DFT results

According to PBEsol ΔSCF on r2SCAN+rVV10 geometries, a C atom (in C3H5O2; bonded to 2 H and 2 C) of reacted EtCOOH (split into C3H5O2 (on Si) and H (on O)) on dried amorphous SiO2, with strained, exposed Si and 1.4 free OH per nm² (coverage 0.69 per nm²) (remark: its lab check passed, but had no case like this; one small patch, and a learned potential made the glass; the surface is metastable, as it has a lower form; other products may be lower) has a binding energy E_b of the carbon 1s level with respect to the vacuum level of the surface without adsorbates (calibrated to one measured line) of 291.44 eV.